crystal; case; method; remark; result
dissociation of adsorbed NCCN into adsorbed CCN and N on Rh(211); -; harmonic transition-state theory on RPBE//rev-vdW-DF2; -; "log10 of the forward rate constant in s⁻¹ (200 °C) 7.8; log10 of the forward rate constant in s⁻¹ (300 °C) 8.9; log10 of the forward rate constant in s⁻¹ (400 °C) 9.6; log10 of the backward rate constant in s⁻¹ (300 °C, per site at unit coverages) 1.8"
reaction MoCp(CO)2(NO)* + H* → Mo(CO)2(NO)* + CpH* on Mo(110); -; harmonic transition-state theory on rev-vdW-DF2; "this method missed its lab check on barriers; only an estimate, as no saddle converged"; "log10 of the forward rate constant in s⁻¹ (200 °C, per site at unit coverages) -21.3; log10 of the forward rate constant in s⁻¹ (300 °C, per site at unit coverages) -15.1; log10 of the forward rate constant in s⁻¹ (400 °C, per site at unit coverages) -10.8; log10 of the backward rate constant in s⁻¹ (300 °C, per site at unit coverages) -7.7"
reaction Ru(EtCp)(dmpd)* → Ru(dmpd)* + (EtCp)* on Ru(0001) precovered with 7.5 O per nm²; 1.59 nm² cell, dmpd: 2,4-dimethylpentadienyl; harmonic transition-state theory on optB88-vdW//rev-vdW-DF2; "the same calculation in rev-vdW-DF2 missed its lab check on clean surfaces' barriers; DFT didn't follow the whole path; may be too fast, as any rise to the separated fragments isn't counted"; "log10 of the forward rate constant in s⁻¹ (200 °C) -1.8; log10 of the forward rate constant in s⁻¹ (300 °C) 0.8; log10 of the forward rate constant in s⁻¹ (400 °C) 2.7"
the reaction Al(CH3CH(CH2)CH3)2* + RuCl2(CO)3* → Al(CH3CH(CH2)CH3)2Cl* + RuCl(CO)3* on Al-terminated RuAl(100); -; harmonic transition-state theory on optB88-vdW//rev-vdW-DF2; the same calculation in rev-vdW-DF2 missed its lab check on barriers; "log10 of the forward rate constant in s⁻¹ (200 °C, per site at unit coverages) 6.9; log10 of the forward rate constant in s⁻¹ (300 °C, per site at unit coverages) 7.9; log10 of the forward rate constant in s⁻¹ (400 °C, per site at unit coverages) 8.7; log10 of the backward rate constant in s⁻¹ (300 °C, per site at unit coverages) -0.7"